Compound	Symmetry	System	Theory	Remark	Result
amorphous SiO2 with 4.1 OH per nm²	-	band of the O-H stretch of hydrogen-bonded OH bonded to Si (the lower in wavenumber of 2 such; one mode per cell) at the reacting site after the step O-H* + O-Hf(OH)3* → (O)2Hf(OH)2* + H2O (earlier: HfCl4 binds at O-H and loses Cl as HCl, then H2O replaces the grafted group's Cl with OH, releasing HCl (three times)), 1.5 nm² cell	rev-vdW-DF2	such values missed their lab check in r2SCAN+rVV10; one small patch, and a learned potential made the glass; the product may have lower forms	ν̃_harm 3136 1/cm
amorphous InGaZnO$_4$ with a surface OH density of 6.9 nm⁻²	-	gain peak (mostly the O-H stretch of hydrogen-bonded OH bonded to Ga and In) in the infrared difference spectrum (after less before, reacting groups only, field normal to the surface, 20 cm-1 line width) of the step O-SiH2(NEt2)* + H2O → O-SiH2(OH)* + HNEt2 (earlier: SiH2(NEt2)2 binds at O-H and loses NEt2 as HNEt2), computational cell 1.2 nm² in area	r²SCAN+rVV10	such values missed their lab check in r2SCAN+rVV10; one small patch, and a learned potential made the glass; the product may have lower forms	ν̃_harm 3219 1/cm
p(2×2) asymmetric-dimer phase of bare Si(100)	-	band of the symmetric N-C stretch of CH3 bonded to N (the lower in wavenumber of 2 such; one mode per cell) at the reacting site after the step HfCp(NMe2)3 → Hf(C5H5)(NMe2)2* + NMe2*, computational cell 1.2 nm² in area	rev-vdW-DF2	the product may have lower forms	ν̃_harm 890 1/cm
zinc-blende ZnS	F-43m	Al on Zn's site next to a vacancy of Zn, charge -1, Cs symmetry, local vibrational mode: the 3rd highest of 5 found about its light atoms	r2SCAN	the defect has a further local mode, which wasn't calculated	ν$_{harm}$ 413 1/cm; harmonic wavenumber for a supercell of 64 lattice sites with single-k-point sampling 415 1/cm; ω$_{harm}$ (³²S → ³⁴S, one atom 2.30 Å from the defect Al) 410 1/cm
zinc-blende CdTe	F-43m	vacancy of Te next to interstitial H, charge +1, C2v symmetry, local vibrational mode: the 3rd highest of 3, a bend or wag of H across its bonds to Cd and Cd	PBEsol at r²SCAN's lattice	-	harmonic wavenumber for a supercell of 64 lattice sites with single-k-point sampling 499 1/cm
hydroxylated m-HfO$_2$($\bar{1}$11) with 2.3 terminal and 2.3 bridging OH groups per nm²	-	band of the bend of OH bonded to two Hf (the 3rd highest in wavenumber of 4 such; one mode per cell) at the reacting site after the step O-H* + O-Hf(OH)3* → (O)2Hf(OH)2* + H2O (earlier: HfCl4 binds at O-H and loses Cl as HCl, then H2O replaces the grafted group's Cl with OH, releasing HCl (three times)), computational cell 1.3 nm² in area	rev-vdW-DF2	such values missed their lab check in r2SCAN+rVV10; the product may have lower forms	ν̃_harm 769 1/cm
pristine Ir(111)	-	band of the up-and-down vibration of H bonded to three Ir (one mode per cell) at the reacting site before the step NMe2* + H* → HNMe2 (earlier: HNMe2 dissociates at a bond to H), computational cell 1.0 nm² in area	PBEsol	such values missed their lab check in r2SCAN+rVV10	ν̃_harm 1195 1/cm
diamond-cubic germanium	-	(F$_{\mathrm{i}}$ + As$_{\mathrm{Ge}}$) complex, at the measured lattice, charge 0, C3v symmetry, local vibrational mode: the only one, mainly a stretch of Ge-F	r2SCAN	the cell may be too small	ν$_{harm}$ 325 1/cm; harmonic wavenumber for a supercell of 64 lattice sites with single-k-point sampling 336 1/cm
β-Si3N4(0001) with 6.0 NH2 and 6.0 NH per nm²	-	band of the antisymmetric N-H stretch of NH2 bonded to Hf and N (one mode per cell) at the reacting site after the step N-HfCl3* + N2H4 → N-HfCl2(NHNH2)* + HCl (earlier: HfCl4 binds at N-H and loses Cl as HCl), 1.5 nm² cell	rev-vdW-DF2	such values missed their lab check in r2SCAN+rVV10; the product may have lower forms	ν̃_harm 3387 1/cm
m-zirconia	-	(Si$_{\mathrm{Zr}}$ + Al$_{\mathrm{Zr}}$) complex, charge -1, C1 symmetry, local vibrational mode: the 2nd highest of 3	HSE06 at r²SCAN's lattice	its lab check passed, but had no case like this	harmonic wavenumber for a supercell of 72 lattice sites with single-k-point sampling 912 1/cm
bare Ru(0001)	-	band of the W-F stretch of F bonded to Ru and W (the higher in wavenumber of 2 such; one mode per cell) at the reacting site before the step WF5* → WF4* + F* (earlier: WF6 dissociates at its bond to F), 1.0 nm² cell	r²SCAN+rVV10	such values missed their lab check in r2SCAN+rVV10	ν̃_harm 437 1/cm
β-gallium oxide	C2/m, #12	(Si$_{\mathrm{Ga}}$ + Li$_{\mathrm{Ga}}$) complex, charge -1, at a 4-fold site of Ga and a 6-fold site of Ga, C1 symmetry, local vibrational mode: the 2nd highest of 4, mainly a stretch of O-Si	HSE06 at r²SCAN's lattice	its lab check passed, but had no case like this	ν$_{harm}$ 880 1/cm
2H-aluminum nitride	-	(N$_{\mathrm{i}}$ + Sc$_{\mathrm{Al}}$) complex, charge -3, Cs symmetry, local vibrational mode: the highest of 3, mostly of atoms other than the defect's N	PBEsol at r²SCAN's lattice	-	harmonic wavenumber for a supercell of 72 lattice sites with single-k-point sampling 1045 1/cm
rhombohedral lanthanum aluminate	-	(Sr$_{\mathrm{La}}$ + N$_{\mathrm{O}}$) complex, charge +2, C1 symmetry, local vibrational mode: the 3rd highest of 3 found about its light atoms	RPBE at r²SCAN's lattice	its lab check passed, but had no case like this; may lie within the host's longitudinal optical band	ν$_{harm}$ 762 1/cm
gallium antimonide-I	-	(H$_{\mathrm{i}}$ + H$_{\mathrm{i}}$) complex, charge 0, C1 but nearly Cs symmetry, local vibrational mode: the 3rd highest of 4, mainly a rattling of the whole H2 molecule	HSE06 at r²SCAN's lattice	-	harmonic wavenumber for a supercell of 64 lattice sites with single-k-point sampling 624 1/cm
pristine Mo(110)	-	band of the C-H stretch of CH bonded to two C and two Mo (4 modes per cell) at the reacting site before the step C5H5* → C5H4* + H* (earlier: Cp is adsorbed alone), computational cell 1.1 nm² in area	rev-vdW-DF2	such values missed their lab check in r2SCAN+rVV10	intensity-weighted mean harmonic frequency 3041 1/cm
4H-silicon carbide	-	vanadium atom occupying a silicon lattice site adjacent to a magnesium atom occupying a silicon lattice site, 4H polytype, charge -2, C1 symmetry, local vibrational mode: the 4th highest of 4, mostly of atoms other than the defect's Mg, in a phonon gap	r2SCAN	its lab check passed, but had no case like this	ν$_{harm}$ 663 1/cm; harmonic vibrational wavenumber after ²⁴Mg → ²⁶Mg substitution of the defect Mg atom 661 1/cm; ω$_{harm}$ (one ¹²C → ¹³C, 2.10 Å from defect Mg) 648 1/cm
alpha-quartz germanium dioxide	-	(H$_{\mathrm{i}}$ + Vac$_{\mathrm{Ge}}$) complex, charge 0, C1 symmetry, local vibrational mode: the highest of 4, mainly a stretch of O-H	r2SCAN	-	ν$_{harm}$ 3661 1/cm; harmonic vibrational frequency of the deuterated defect (H → D) 2666 1/cm; harmonic frequency ω with an O atom 0.97 Å away from the defect's H labeled as ¹⁸O instead of ¹⁶O 3649 1/cm
bixbyite In2O3	Ia-3	Ti on In's site next to interstitial O, charge -1, C1 symmetry, local vibrational mode: the 2nd highest of 4, mostly of atoms other than the defect's O	HSE06 at r²SCAN's lattice	its lab check passed, but had no case like this	ν$_{harm}$ 711 1/cm
fluorinated α-Al2O3(0001), with 15.3 bridging F per nm²	-	band of the symmetric Al-F stretch of F bonded to two Al (mixed with the skeletal bend at Al bonded to three F and three O; one mode per cell), computational cell 1.4 nm² in area	r²SCAN+rVV10	such values missed their lab check in r2SCAN+rVV10; less sure, as it couples to atoms that were held	ν̃_harm 744 1/cm
ZB indium phosphide	-	(P$_{\mathrm{In}}$ + O$_{\mathrm{P}}$) complex, charge +1, C3v symmetry, local vibrational mode: the 2nd highest of 7 found about its light atoms, 2-fold degenerate	RPBE at r²SCAN's lattice	further local modes may be missing	harmonic wavenumber for a supercell of 64 lattice sites with single-k-point sampling 383 1/cm
hydroxyl-terminated hexagonal La$_2$O$_3$(0001) with a surface OH density of 10.0 nm⁻²	-	band of the bend of OH bonded to three La (the 3rd highest in wavenumber of 4 such; 3 modes per cell) at the reacting site after the step O-H* + O-HfCl3* → (O)2HfCl2* + HCl (earlier: HfCl4 binds at O-H and loses Cl as HCl), computational cell 1.2 nm² in area	PBEsol	such values missed their lab check in r2SCAN+rVV10; one of several forms of this termination; the product may have lower forms; less sure, as it couples to atoms that were held	intensity-weighted mean harmonic frequency 517 1/cm
zinc-blende gallium arsenide	F$\bar{4}$3m, #216	(Te$_{\mathrm{As}}$ + Be$_{\mathrm{Ga}}$) complex, charge 0, C3v symmetry, local vibrational mode: the highest of 2, 2-fold degenerate	HSE06 at r²SCAN's lattice	-	harmonic wavenumber for a supercell of 64 lattice sites with single-k-point sampling 511 1/cm
clean Si$_{0.5}$Ge$_{0.5}$(001)-2×1	-	band of the scissor of SiH2 bonded to two Si (mixed with the antisymmetric deformation of SiH3 bonded to Si; one mode per cell) at the reacting site after the step Si2H6(g) → Si2H5* + H* (at the two atoms of one dimer (bare Si and bare Si)), computational cell 2.5 nm² in area	rev-vdW-DF2	the product may have lower forms	ν̃_harm 875 1/cm